First-principles data

At the r2SCAN+rVV10 level, a (01-12)-oriented Hg4Se3S surface [P3221] shows an E_surf of 0.59 J/m².
According to r2SCAN, the (110) surface of Co3Ga7 [Im-3m] has an E_surf of 1.16 J/m².
According to r2SCAN, the (102) surface of KGaSb4 [Pnma] (remark: perhaps lowered by a distortion) has an E_surf of 0.46 J/m².
According to r2SCAN+rVV10, a (201)-oriented BiGaTe surface [Pnma] (remark: may be polar) has an E_surf of 0.54 J/m².